First-principles data

compound & symmetry & functional & remark & energy of formation [eV/atom] & measured \\
\hline
orthorhombic HfTa3Zr4 & #65 & DFT (PBEsol) & - & 0.16 & - \\
PbSi3 & P-4m2 & DFT (PBEsol) & - & 0.30 & - \\
In3As2Sb & P31m & PET-OMAD-S (machine-learned potential) & - & -0.14 & - \\
tetragonal Pd12CuSn3 & #123 & DFT (PBEsol) & - & -0.40 & - \\
NiAs-type zirconium monotelluride & #194 & PET-OMAD-S (machine-learned potential) & - & -0.92 & - \\
orthorhombic Sc2CuGa2 & #38 & MACE-MPA-0 (machine-learned potential) & - & -0.52 & - \\
cubic MoCr4In & #216 & optPBE-vdW & - & 0.17 & - \\
tetragonal Co4Pt4Ni & #139 & HSE06 hybrid DFT & doubtful: it includes the strain energy of another functional's geometry & -0.21 & - \\
tetragonal Cd2Hg3Te5 & #119 & r2SCAN meta-GGA & - & -0.34 & - \\
tetragonal divanadium nitride & #136 & SCAN & - & -1.02 & V2N (P-31m): formation enthalpy = -264.5 kJ/mol (298 K) \\
orthorhombic MnGe3S4 & #47 & MACE-MPA-0 (machine-learned potential) & not the ground state & -0.28 & - \\
TiGe & P213 & DFT (PBEsol) & - & -0.53 & - \\
LuFeSi & Pnma & r2SCAN meta-GGA & - & -0.45 & - \\
PdCoAuIn & Pmmm & vdW-DF-cx & - & -0.05 & - \\
cubic Au2CuIn & #225 & PBEsol+D3 & doubtful: it includes the strain energy of another functional's geometry & -0.16 & - \\
rhombohedral NbWS3Se & #160 & rMS-RPBEl & doubtful: it includes the strain energy of another functional's geometry & -0.72 & - \\